Crystal  Symmetry  Case  Functional  Remark  Result
Nb_6 cluster adsorbed on Ir(111)  -  no chemical reaction with the support  RPBE  the same calculation in r2SCAN+rVV10 missed its lab check  heaped or upright minus flat-lying energy difference 0.99 eV
In-Ga-O in the amorphous phase (In:Ga at. ratio 1:1)  -  O atom (bonded to 1 In and 2 Ga; to 1 In and 3 Ga without the defect; 3.74 Å from the defect) at interstitial H (charge -1; as a hydroxyl; nearest metals In at 2.5 Å, In at 2.5 Å, In at 2.6 Å, In at 2.8 Å and Ga at 3.0 Å)  HSE06 on r²SCAN geometries  such values missed their lab check; a learned potential made the glass; metals trap two of the electrons, and in HSE06 such forms are almost never as stable as charge +1; includes a lasting rearrangement of the glass  ¹⁷O C_Q 5.59 MHz
elementary step *SiH3N(CH3)2 → *SiH2N(CH3)2 + *H on Si-terminated C54-TiSi2(111) in the presence of 3.7 preadsorbed N(CH3)2 per nm²  -  1.36 nm² of surface per periodic cell  optB88-vdW//rev-vdW-DF2  the same calculation in rev-vdW-DF2 missed its lab check on clean surfaces' barriers; an adsorbed state may be short-lived; it may split as it lands; the layer rearranges into a higher form than its reference, and a lower one may exist  activation barrier relative to the adsorbed reactant 0.64 eV
amorphous InGaZnO4 generated with a cooling rate of 3 K/ps  -  Zn atom (neighbours O at 1.97, 2.03 and 2.05 Å; H at 1.62 Å; nearest metal Zn at 2.77 Å; 1.62 Å from the defect) at an O vacancy with one H 2.2 Å away (charge -1; as H on metal; the missing O was bonded to 2 Ga and 1 Zn; the metals nearest to the vacant site are Ga at 1.6 Å, Ga at 1.6 Å, Zn at 2.1 Å, Ga at 3.2 Å and Zn at 3.4 Å)  HSE06 on r²SCAN geometries  such values missed their lab check; a learned potential made the glass; metals trap two of the electrons, and in HSE06 such forms are almost never as stable as charge +1  C_Q (e²qQ/h) of ⁶⁷Zn -23.1 MHz; asymmetry parameter η of the electric field gradient tensor 0.67
the gas-phase dissociative ionization e⁻ + WCl5(NHtBu) → WCl4(NHtBu)⁺ + Cl + 2 e⁻  -  -  B2GP-PLYP-D3(BJ)//ωB97X-D3(BJ)  not checked against measurements  thermodynamic threshold energy at 0 K 9.89 eV
the reaction Cu(P(CH3)3)(Cp)* → Cu(P(CH3)3)* + (Cp)* on Al-terminated θ-CuAl2(001) precovered with 15.9 Al per nm²  -  1.83 nm² cell  harmonic transition-state theory on RPBE//rev-vdW-DF2  an adsorbed state may be short-lived; the saddle has no imaginary mode on a rigid slab; the saddle is mainly another motion than the bond's breaking; may be too fast, as any rise to the separated fragments isn't counted  log10(k_f/s⁻¹) at 200 °C 10.9; log10(k_f/s⁻¹) at 300 °C 11.2; log10(k_f/s⁻¹) at 400 °C 11.4
amorphous In-Ga oxide (In:Ga = 2:1)  -  In atom (bonded to 4 O; 2.97 Å from the defect) at an O vacancy (charge +2; the missing O was bonded to 4 In; nearest metals In at 2.3 Å, In at 2.4 Å, In at 2.5 Å, In at 2.8 Å and In at 3.0 Å)  r²SCAN  not checked against measurements; a learned potential made the glass; without the cell's charged background, about 0.2 eV higher per unit of positive charge; with the core hole its sign may differ  initial-state In 1s core-level binding energy shift relative to the In average in the defect-free film 1.00 eV; defect-induced initial-state shift in the In 1s binding energy of the same atom 0.22 eV
MoO2I2* → MoO2I* + I* on Mo(110) already carrying 10.7 × 10¹⁴ H adatoms/cm²  -  1.12 nm² of surface per periodic cell  harmonic transition-state theory on RPBE//rev-vdW-DF2  may be too fast, as any rise to the separated fragments isn't counted  log10 γ (reaction probability per gas-phase collision with the surface, no blocking by the layer, 300 °C) 0.0
hydroxylated (-111) face of monoclinic-phase ZrO2 with bridge-bonded OH at an areal density of 4.5 nm⁻²  -  band of the bend of OH bonded to Hf and Zr (mixed with the bend of OH bonded to Zr; the 3rd highest in wavenumber of 3 such; one mode per cell) at the reacting site after the step O-HfCl3* + H2O → O-HfCl2(OH)* + HCl (earlier: HfCl4 binds at O-H and loses Cl as HCl), cell covering 1.3 square nanometres  rev-vdW-DF2  not checked against measurements; the product may have lower forms  out-of-plane IR intensity per cell 0.2 km/mol
ferroelectric orthorhombic hafnium oxide  -  N–Sc complex (N(O)–Sc(Hf)), S = 1/2 center of charge +3 and roughly C1 symmetry, on the O site coordinated by 3 Hf at 2.10 Å on average  r²SCAN on HSE06 geometries  the electron may be partly the host's own  combined contribution of all hafnium atoms to the net spin magnetisation 0.02 electrons; combined contribution of all nitrogen atoms to the net spin magnetisation 0.55 electrons; combined contribution of all oxygen atoms to the net spin magnetisation 0.42 electrons; combined contribution of all scandium atoms to the net spin magnetisation 0.02 electrons
a CuInP2S6-type monolayer of CuInP2Se6  -  at -2% biaxial strain, in a form with the mobile ion in the middle plane, moved towards the other metal, on the polar form's lattice  LDA  not checked against measurements  E_rel (reference: polar phase) 5.34 meV per 10-atom cell
the reaction COOH* → CO* + OH* on Al/Ru-terminated RuAl(110)  -  -  RPBE//rev-vdW-DF2  not checked against measurements  reaction energy with each species adsorbed separately -1.23 eV
TiO2:Lu,H (rutile, 1 Lu_Ti + 1 H_i in 16 f.u.)  -  most stable of the configurations considered, sp. gr. P1, a ≤ b (ideal rutile axes), single domain at 0 K, cell fixed at its stress-free shape and volume  PBEsol  the same calculation in r2SCAN+rVV10 missed its lab check; the rutile cell can't hold a distortion that may lower it; the cell is polar, so this may be a frozen ferroelectric's response; undoped rutile TiO2 comes out much too soft  lowest principal static dielectric constant 157; median eigenvalue of the static permittivity tensor ε_s 208; largest principal component of the total (electronic + ionic) static dielectric tensor 331
encounter complex in the gas-phase protolytic reaction of PtF6 with H2O2 yielding Pt(OOH)F5 and HF  -  S = 1  ωB97X-D3(BJ)  -  r_H–F (bond formed during the reaction) 1.20 angstrom; Mayer bond order of the new H–F bond made by the reaction 0.41
Ga-Zn-O in the amorphous phase (Ga:Zn at. ratio 5:1)  -  O atom (bonded to 2 Ga and 2 Zn; 3.34 Å from the defect) at an O vacancy (charge 0; the missing O was bonded to 3 Ga; nearest metals Ga at 1.6 Å, Ga at 1.7 Å, Ga at 2.3 Å, Ga at 3.2 Å and Ga at 3.3 Å)  HSE06 on r²SCAN geometries  such values missed their lab check; a learned potential made the glass; includes a lasting rearrangement of the glass  ¹⁷O C_Q -3.67 MHz
gaseous WCl5(NHtBu)  -  name: (tert-butylamido)pentachlorotungsten  ωB97M-V//ωB97X-D3(BJ)  -  ΔE_relax (anion, neutral geometry → anion geometry) -0.27 eV
rocksalt-structured AlN with 25% of its cation sites taken by Mg and 25% by Hf  -  relaxed lattice parameters and positions (zero stress), one Al24Mg12Hf12N48 SQS, no configurational averaging  HSE06 on r²SCAN+rVV10 geometries  the same calculation in r2SCAN+rVV10 missed its lab check  energy difference from the wurtzite phase, E − E_wurtzite -97.7 meV per formula unit
titanium nitride  Fm-3m  Ga substituting for Ti, Δμ_i ≤ 0 and vacancy E_f ≥ 0 as the only bounds on the rich limits, no limits from other compounds  RPBE on r²SCAN geometries  not checked against measurements  dissolution energy of Ga from bulk Ga (Ti-rich) 3.23 eV; dissolution energy of Ga from bulk Ga (N-rich) 1.47 eV
aluminum nitride  -  Hf–O complex (Hf(Al)–O(N)), charge -1, spin 1/2, about Cs symmetry, nucleus: Al with 4 N at 1.88 to 1.89 Å, 5.32 Å from the atom with the most spin, mean of 2 alike  PBEsol on HSE06 geometries  -  ²⁷Al nuclear quadrupole coupling constant (NQCC) 1.64 MHz; N↑ − N↓ in the atom's Voronoi cell 0.006 electrons
Σ5 (310)[001] symmetric tilt grain boundary in CsCl-type NiAl  -  strained perpendicular to the boundary plane at 0 K, in-plane lattice constants frozen, 112-site cell, smallest lateral dimension 5.7 Å, interboundary distance 13 Å, ENCUT 450 eV, strain from the clean-bicrystal length  r²SCAN  -  d_Ni–Ni, most-stretched bond, at 0% strain 2.36 angstrom; radius of the largest empty sphere between nuclei at 0% strain 2.1 angstrom
bare Cu(100)  -  surface Cu atom (bonded to 8 Cu, and to N of the adsorbate; 0.1 Å above the adsorbate-free surface's top heavy atom; one of 3 alike) beside intact adsorbed N2O, coverage 0.99 per nm²  RPBE ΔSCF on r²SCAN+rVV10 geometries  at best metastable, as a reacted form is lower  Cu 2p3/2 binding energy (referenced to the Fermi level, calibrated to one measured line) 932.46 eV; Cu 2p3/2 BE shift from the substrate signal -0.35 eV
(10-10) face of beta-Si3N4, initially unpassivated, after 4.5 N per square nanometer are each substituted with 3 Br  -  reaction N(surface) + 3/2 Br2(g) → 3 Br(surface) + 1/2 N2(g), simulation cell with a 1.32 nm² cross-section parallel to the surface  RPBE//r²SCAN+rVV10  not checked against measurements; a rebuilt layer, which a real surface needn't reach  cumulative average reaction energy up to this coverage, starting from zero -3.66 eV
rhodium  Fm-3m  Ru solute atom at the (111) surface, unreconstructed stepped (332) surface, 12.3 Å wide terraces, close-packed B steps with triangular microfacets, one first-layer Rh at the step bottom replaced by Ru every 8.0 Å along the step  PBEsol  converged only to about 0.04 eV  WF shift vs. the pristine surface 0.09 eV
anatase-phase TiO2 with 1 Ti replaced by W and 2 O replaced by N in a cell of 16 formula units  -  lowest-energy arrangement found, stress-free, space group Pm, axes of the ideal anatase cell with a ≤ b, single domain at 0 K, clamped strain  r²SCAN+rVV10 with PBEsol's Born charges and ε∞  this method missed its lab check  orientationally averaged static dielectric constant 47.8; ε_s along a 54.3; ε_b(0) 61.5; static dielectric tensor component ε_cc 27.6